DFT results

the Si2Cl6 adsorbate on a CoSi(100) slab with Co/Si termination and 1.9 preadsorbed C5H5 per nm² (1.56 nm² cell) was studied in rev-vdW-DF2, where its d_min(Si–Co), adsorbate Si to surface Co equals 2.27 Å, its d_min(Cl–Co), adsorbate Cl to surface Co equals 2.30 Å, its longest chlorine-silicon bond length in the adsorbate equals 2.44 Å and its internal Si-Si bond length of the adsorbate equals 2.38 Å.